Computed values

Within ωB97M-V//ωB97X-D3(BJ), the MoClI⁻ + Cl dissociation channel of electron attachment to an isolated MoCl2I molecule (remark: not checked against measurements) is found to have a reaction threshold energy from thermochemistry at 0 K of 1.23 eV.
Within rev-vdW-DF2, the reaction TiCpCl2* → TiCl2* + (Cp)* on Al-terminated γ-TiAl(110) (remark: this method puts whole depositions too far uphill) is found to have a ΔE of reaction with adsorbates at infinite separation of 0.85 eV.